First-principles data

Task: estimate the HSE06 result for Al on the Zr site next to Sc on the Zr site in monoclinic zirconia (charge -1, spin 1/2, about C1 symmetry, nucleus: Zr with 7 O at 2.05 to 2.30 Å, 4.76 Å from the atom with the most spin) (remark: this charge is never the stable one; the isotropic part is numerically unsure by about 3 MHz; the isotropic part lacks core polarization).
Answer: smallest-magnitude principal value of the ⁹¹Zr hyperfine tensor 0.16 MHz, zirconium-91 principal hyperfine coupling (intermediate in magnitude) 0.23 MHz and zirconium-91 principal hyperfine coupling (largest in magnitude) -1.17 MHz

Q: What does r2SCAN give for In on the Au site in AuAl2 (purple plague) (Fm-3m, No. 225) (remark: not checked against measurements)?
A: The heat of solution of indium (references: bulk In and bulk Au) is 2.16 eV.

Q: What does HISS give for an O vacancy with 2 N in place of 2 O beside it near the interface of orthorhombic Hf0.5Zr0.5O2(100) on amorphous Al2O3 (0.0 Å from interface 1 on the amorphous Al2O3 side) (remark: one site in one model; involves a charge at which two N have bonded as N2 or its anion; the defect moves or rebonds away from this site; includes a wider rearrangement of the stack; the same calculation in HSE06 missed its lab check)?
A: The Fermi energy, from the orthorhombic Hf0.5Zr0.5O2 VBM, at which charge states +2 and 0 are equally stable is 4.20 eV.

Task: estimate the HSE06-D3(BJ)//r²SCAN+rVV10 result for the reaction Sn-O-H* + Zr(NMe2)4 → Sn-O-Zr(NMe2)3* + HNMe2 (next cycle's ligand exchange; following O-H* + SnCl4 → O-SnCl3* + HCl and then O-SnCl3* + H2O → O-SnCl2(OH)* + HCl and then O-SnCl2(OH)* + H2O → O-SnCl(OH)2* + HCl and then O-SnCl(OH)2* + H2O → O-Sn(OH)3* + HCl; the grafted Sn is bonded to one O and one OH of the surface) on SiO2(101) (α-cristobalite, 4.9 single silanols/nm²) (calculated in a cell of 1.63 square nanometers) (remark: not checked against measurements; the starting surface has a lower form).
Answer: energy of adsorption of the unreacted species (exothermic taken as negative) -2.46 eV, energy of the separated products relative to the separated reactants -1.99 eV, reaction energy from isolated reactants to adsorbed products (before desorption) -3.16 eV and energy change on desorption of the product molecule (adsorbed → gas) 1.17 eV

Q: What does G0W0@r²SCAN + r²SCAN relaxation energies give for Ag on Zr's site in PbZrO3 (Pbam) (remark: less sure for a partly filled d or f shell; the host's gap is unsure; not converged with the cell's size; not checked against measurements)?
A: The acceptor level (0/-1) above Ev is 0.51 eV, the double acceptor level (-1/-2) above Ev is 1.00 eV and the triple acceptor level (-2/-3) above Ev is 1.10 eV.

Q: What does HSE06 give for Mg on the Hf site next to Ti on the Hf site in monoclinic hafnium oxide (ground-state configuration in each charge state) (remark: the pair may not be bound; not checked against measurements)?
A: The relaxation volume in charge state -3 with the Fermi level at the valence band maximum is 1.6 Å3 and the relaxation volume (charge state -3, electron reservoir at the CBM) is 1.4 Å3.

Q: What does r²SCAN+rVV10 give for F2/hydroxylated bixbyite In2O3(111), bridging OH density 3.4 nm⁻² (adsorbed as the whole molecule, 0.56 per square nanometre) (remark: not checked against measurements; partly dissociated, with a bond stretched by over 18%; at best metastable, as a reacted form is lower in r2SCAN+rVV10)?
A: The adsorption energy, defined as E(adsorbate/surface) − E(surface) − E(free adsorbate) is -0.70 eV.

Q: What does HSE06 give for Fe on the Ga site next to a Be interstitial in GaN (gallium nitride) (charge +2, spin 5/2, about Cs symmetry, nucleus: N with 1 Fe at 1.95 Å and 3 Ga at 1.95 to 1.96 Å, 1.95 Å from the atom with the most spin, mean of 2 alike)?
A: The integrated p spin density inside the atomic PAW sphere is 0.114 electrons.

Task: estimate the HSE06 on r²SCAN+rVV10 geometries result for monolayer WS2 on a polar monolayer of α-In2Se3 (√7×√7 on 2×2 cells, rotated by 19°, the polar layer strained to fit, the polar layer's dipole away from WS2, which lies on its sixfold side) (remark: not checked against measurements).
Answer: valence band maximum relative to the vacuum above, at K in the supercell's folded zone -6.123 eV, proportion of the valence-band-edge state localised in layer 1 from the bottom 0.00 %, proportion of the valence-band-edge state localised in layer 2 from the bottom 100 %, conduction band minimum at the supercell Γ point relative to the vacuum level above -5.585 eV, share of the CBM partial charge density in layer 1 from the bottom 88 % and share of the CBM partial charge density in layer 2 from the bottom 12 %

Q: What does PBEsol give for Li segregant at the N-terminated Cu(111)/TiN(111) coincidence interface (one impurity atom per 0.66 nm², near-coincidence match of 4:3 surface cells, in-plane rotation 30°, misfit accommodated by straining TiN -2.4% and -2.4%) (remark: the same calculation in r2SCAN missed its lab check; an idealized interface, with no sites tried inside the TiN)?
A: The Rice-Wang change in work of separation per solute atom, solute on the TiN fracture surface (negative if embrittling) is -2.05 eV.

Task: estimate the ωB97M-V/SMD//B3LYP-D4 result for the cleavage of the Mo–O bond by H3PO4 in water for the MoO2(OH)-OMoO2OH cluster model of MoO3 (with 4 extra explicit water molecules and 1 M etchant, route where the new group first attaches to the metal) (remark: this method missed its lab check; includes the metal's uptake of water; the metal may hold too few waters; forms with a further bridge, which can be much lower, were left out).
Answer: electronic energy of the product complex relative to the isolated reactants -76.6 kJ mol⁻¹

Task: estimate the rev-vdW-DF2 result for SiHCl3 adsorbed on Si-terminated TaSi2(10-12) precovered with 17.7 Ta per nm² (1.53 nm² of surface per periodic cell) (remark: an adsorbed state may be short-lived; it may split as it lands; the layer has a lower arrangement that the search missed).
Answer: shortest Cl-Ta distance (adsorbate Cl, surface Ta) 2.58 angstrom, d_max(Cl-Si) within the adsorbate 2.12 angstrom and internal Si-H bond length of the adsorbate 1.48 angstrom